Formula	Space group	Case	Functional	CBM depth below vacuum [eV]	experiment
fluorite CdF₂	Fm3̄m	(111) face, t_film = 9.5 Å	GGA-PBE	5.22	CdF2 (fluorite, Fm-3m): electron affinity 4 eV (single crystal, photoemission yield)